Computed values

formula & case & functional & remark & log10(θ) at adsorption-desorption equilibrium for the intact molecule, 250 °C, reactions ignored \\
\hline
amorphous HfO2 with 6.7 OH per nm², carrying the product of Ru(tmm)(CO)3 → Ru(tmm)(CO)2* + CO & H2 adsorbed, 1.19 nm² cell, gas at 10 Pa & transition-state theory on rev-vdW-DF2//r2SCAN+rVV10 & not checked against measurements; one patch of a glass that a learned potential made & -7.6 \\